Computed values

When the (101) surface of Tl₂LaBr₅ in Pnma, #62 is calculated with r²SCAN+rVV10, the surface formation energy is 0.25 J/m2.
When CsNi3ScHf2Te6 in P31m is calculated with r2SCAN, the magnetic moment per atom is 0.00 μ_B/atom.